Calculated properties

Within hybrid DFT (HSE06), F4 K2 Mn1 O3 P1 in P2₁/c is found to have a computed lowest direct bandgap of 3.74 eV.